First-principles data

## a-SiO2 slab with 4.1 surface OH per nm², bis(ethylcyclopentadienyl)ruthenium adsorbed on a full inhibitor layer of butanoic acid (bound by nPrCOOH + OH* → C4H7O2* + H2O; 3.4 per nm²), less one molecule per cell,, 1.45 nm² cell
transition-state theory on optB88-vdW//r2SCAN+rVV10 results
remark: not checked against measurements; one patch of a glass that a learned potential made; the slab has a lower form; with estimated vibrations
E_a(molecular desorption, 250 °C) in the Arrhenius rate law: 0.94 eV
base-10 logarithm of the rate constant for desorption of the intact molecule in s⁻¹ at 150 °C: 7.0
base-10 logarithm of the rate constant for desorption of the intact molecule in s⁻¹ at 250 °C: 9.2
base-10 logarithm of the rate constant for desorption of the intact molecule in s⁻¹ at 350 °C: 10.6